First-principles data

Pd2CuIn (1 0 0) surface (I4/mmm), 10.1 Å thick layer by optB88-vdW (remark: doubtful) → work function φ 4.8 eV
Zr2Ti2N3 (0 0 1) surface (C2/m), 5.1 Å thick layer by r2SCAN+SOC → work function φ 3.7 eV
Hf2Se3 (P21/m), (010) surface, 7.3 Å film by DFT-r2SCAN → work function φ 4.6 eV
La3Al4Ge2 (C2/m), (010) surface, 6.5 Å film by rev-vdW-DF2 → work function φ 3.9 eV
ZrSnSe4 (C2/m), free-standing 2D crystal, 2 layers thick by TM → work function φ 6.0 eV
LaPtRhGe2 (1 0 0) surface (P4/nmm), 8.5 Å thick layer by DFT-HSE06 → work function φ 4.1 eV
alpha-B (10-11) surface, 12.0 Å thick layer by r2SCAN+D3(BJ) → work function φ 4.7 eV; vs experiment: B (phase not stated): work function 4.45 eV (relatively uncertain, thermionic emission)
α-Ti (10-11) surface, 6.6 Å thick layer by HISS → work function φ 3.6 eV; vs experiment: Ti (P63/mmc): work function 4.1 eV (polycrystal, preferred literature value)
WRu2Ga (1 1 0) surface (P4/mmm), 4.2 Å thick layer by DFT (LDA) → work function φ 5.1 eV
Ca2Pd2Ag (1 0 0) surface (Immm), 8.9 Å thick layer by DFT (LDA) → work function φ 3.6 eV
Ti2NbSn (0 0 1) surface (Cmcm), 4.7 Å thick layer by MS-B86bl (remark: doubtful: the cells may differ in a second way, such as a distortion that only some of them made, so their differences needn't come from the stated change) → work function φ 4.2 eV
MnNi3 (I4/mmm), (100) surface, 5.2 Å film by BEEF-vdW (remark: not the ground state) → work function φ 4.9 eV
ZrNbRuC (11-20) surface (P-6m2), 7.8 Å thick layer by DFT-PBEsol → work function φ 3.6 eV
Ca2Rh6B (1 1 1) surface (Fm-3m), 9.3 Å thick layer by DFT-HSE06 → work function φ 3.8 eV
Nb2Sn3 (0 0 1) surface (Cmce), 7.1 Å thick layer by DFT-HSE06 → work function φ 4.2 eV
TiTa2Ru4Al (1 1 0) surface (P4/mmm), 4.4 Å thick layer by DFT-PBEsol → work function φ 4.6 eV